DFT results

When In2GeSnO7 in No. 8 is calculated with PBEsol, the formation energy is -1.65 eV/atom.
When ordered AlSb0.25As0.75 in No. 215 is calculated with SCAN, the formation energy is -0.47 eV/atom.
We ran PBEsol on Cd4S2TeSe in Amm2 and found that its formation energy is -0.51 eV/atom.
When Pd3Co3Si2 in No. 47 is calculated with PBE (remark: doubtful: it includes the strain energy of another functional's geometry), the formation energy is -0.21 eV/atom.
When Sc4In3N7 in No. 160 is calculated with PET-MAD-S 1.6 (machine-learned potential), the formation energy is -1.24 eV/atom.
We ran PBEsol on CuGe2 in No. 140 (initial structure: Fmmm) and found that its formation energy is 0.10 eV/atom.
When MoNbCN in No. 25 is calculated with PBE (remark: doubtful: it includes the strain energy of another functional's geometry), the formation energy is -0.60 eV/atom.
We ran r2SCAN on TiVW2N2 in No. 21 and found that its formation energy is -0.72 eV/atom.
We ran PET-MAD-S 1.6 (machine-learned potential) on ordered In0.25Ga0.25Al0.5Sb in No. 8 and found that its formation energy is -0.24 eV/atom.
When LuYTa2O8 in P2 is calculated with PBE, the formation energy is -3.25 eV/atom.
Measurements on MnAl (phase not stated) find a formation enthalpy of -43.4 kJ/mol, or -0.225 eV/atom. We ran LDA on MnAl in Pm-3m (remark: not the ground state; doubtful: it includes the strain energy of another functional's geometry) and found that its formation energy is 0.01 eV/atom.
We ran rSCAN on HfTaGe2Si2 in C2 (remark: doubtful: it includes the strain energy of another functional's geometry) and found that its formation energy is -0.36 eV/atom.
When NiCuO4 in No. 38 is calculated with rev-vdW-DF2, the formation energy is -0.46 eV/atom.
When InLiO in No. 123 is calculated with MACE-MPA-0 (machine-learned potential), the formation energy is -1.23 eV/atom.
When Pb3Zr2S7 in I4/mmm is calculated with PBE (remark: doubtful: it includes the strain energy of another functional's geometry), the formation energy is -0.84 eV/atom.
We ran PBEsol on rock-salt strontium monotelluride and found that its formation energy is -1.73 eV/atom.
We ran PBE on Dy2Ni3Si5 in No. 72 and found that its formation energy is -0.80 eV/atom.
When Ag4PdCoSn2 in No. 6 is calculated with PBEsol, the formation energy is -0.02 eV/atom.
When ErFe8Al4 in No. 139 is calculated with PBE, the formation energy is -0.23 eV/atom.
We ran vdW-DF on LiV2O4 in No. 227 (initial structure: Fd-3m) and found that its formation energy is -2.58 eV/atom.
We ran optB88-vdW on ZrTi3Si4 in Pm (remark: doubtful: it includes the strain energy of another functional's geometry) and found that its formation energy is -0.71 eV/atom.
When In2SeS in P-6m2 is calculated with PBE+D3(BJ), the formation energy is -0.53 eV/atom.
When ordered Zr0.5Ti0.5S2 in No. 115 is calculated with PBE (remark: doubtful: it includes the strain energy of another functional's geometry), the formation energy is -1.16 eV/atom.
We ran LDA on Ag2BiSbO6 in R3 and found that its formation energy is -1.06 eV/atom.